DFT results

| Formula | Case | Functional | Remark | Lowest-formation-energy charge state with the Fermi level at the valence band edge of 4H-SiC [e] | Lowest-formation-energy charge state at the 4H-SiC conduction band minimum [e] |
|---|---|---|---|---|---|
| N on C's site with added H near the interface of nitrided SiO2 on the polar faces of 4H-SiC | d = 3.8 Å into 4H-SiC, interface 1, 4H-SiC (0001) (Si face)/nitrided SiO2 | HSE06 | one site in one model; shallow levels aren't counted; its depth differs with its charge | 2 | 0.00 |